First-principles data

| Crystal | Case | Functional | Remark | Zn 2p3/2 BE (vs. E_vac of the adsorbate-free surface, one-point calibration to experiment) [eV] |
|---|---|---|---|---|
| hydroxylated wurtzite ZnO(0001), with 5.6 bridging OH per nm² | surface Zn atom (bonded to 4 O; 1.3 Å below the adsorbate-free surface's top heavy atom) beside the adsorbed product of the step OH* + N2H4 → NHNH2* + H2O, coverage 0.92 per nm² | PBEsol ΔSCF on r²SCAN+rVV10 geometries | the slab has an unscreened polarization field; the slab's own field lowers the top's lines by roughly 0.2 eV against the substrate's; its calibration, in a metal, may not carry over; the product may have lower forms | 1024.70 |